First-principles data

We ran r²SCAN on TiPt₃SiGe (space group P-6m2) and found that its atomic volume is 15.0 Å³/atom.